DFT results

DFT-PBEsol run on (101)-oriented alpha-cristobalite SiO2 with 4.9 Q3 Si-OH surface sites per nm², band of the rock of CH3 bonded to Si (the 3rd highest in wavenumber of 4 such; one mode per cell) at the reacting site after the step O-H* + SiMe3Cl → O-SiMe2Cl* + CH4, in-plane cell area of 1.6 nm² (remark: not checked against measurements; the product may have lower forms; rough, from few k-points) finished: infrared band strength per cell, summed over the two in-plane axes = 18 km/mol
DFT-PBEsol run on clean Si(001)-(2×1) surface, band of the Ge-B stretch of BH2 bonded to two Ge (mixed with the skeletal bend at GeH bonded to B, Ge and two Si; the higher in wavenumber of 2 such; one mode per cell) at the reacting site after the step BH3(g) → BH2* + H* (at the two atoms of one dimer (bare Ge and bare Ge)), in-plane cell area of 2.4 nm² (remark: not checked against measurements; the product may have lower forms) finished: infrared intensity I⊥ (per cell, field perpendicular to the surface plane) = 0.4 km/mol
DFT-PBEsol run on Ge(100)-(2×1), with one H on each dimer atom, band of the rock of CH3 bonded to N (mixed with the N-C stretch of CH2 bonded to C and N; the higher in wavenumber of 2 such; 3 modes per cell) at the reacting site after the step Ge-H* + Hf(NEtMe)4 → Ge-Hf(NEtMe)3* + HNEtMe, 1.3 nm² cell (remark: not checked against measurements; the product may have lower forms; rough, from few k-points) finished: infrared band strength per cell, summed over the two in-plane axes = 260 km/mol
r2SCAN+rVV10 run on β-Si3N4(0001) covered with NH2 (6.0 nm⁻²) and NH (6.0 nm⁻²), band of the less bonded N-H stretch of hydrogen-bonded NH2 bonded to Mo and Si (one mode per cell) at the reacting site after the step Mo(CO)6 → Mo(CO)5* + CO, in-plane cell area of 1.5 nm² (remark: not checked against measurements; the product may have lower forms) finished: infrared intensity I⊥ (per cell, field perpendicular to the surface plane) = 1.6 km/mol
r2SCAN+rVV10 run on hydroxylated m-HfO2(001) (7.6 μ-OH per nm²), band of the bend of OH bonded to three Hf (mixed with the bend of OH bonded to two Hf; the higher in wavenumber of 2 such; one mode per cell) at the reacting site after the step O-H* + HfCl4 → O-HfCl3* + HCl, in-plane cell area of 1.1 nm² (remark: not checked against measurements; the product may have lower forms) finished: infrared intensity I⊥ (per cell, field perpendicular to the surface plane) = 78 km/mol
r2SCAN+rVV10 run on AlN(0001) with Al on-top site coverages θ(NH2) = 0.75 and θ(NH3) = 0.25, band of the N-H stretch of hydrogen-bonded NH3 bonded to Al (the higher in wavenumber of 2 such; 3 modes per cell), in-plane cell area of 1.0 nm² (remark: not checked against measurements; the slab has an unscreened polarization field) finished: infrared intensity I⊥ (per cell, field perpendicular to the surface plane) = 0.6 km/mol
rev-vdW-DF2 run on hydroxylated α-Al2O3(0001) surface with 15.3 bridging OH groups per nm², band of the O-H stretch of OH bonded to two Al (the lower in wavenumber of 2 such; 4 modes per cell) at the reacting site before the step O-H* + MoOCl4 → O-MoOCl3* + HCl, in-plane cell area of 1.4 nm² (remark: not checked against measurements) finished: infrared intensity I⊥ (per cell, field perpendicular to the surface plane) = 27 km/mol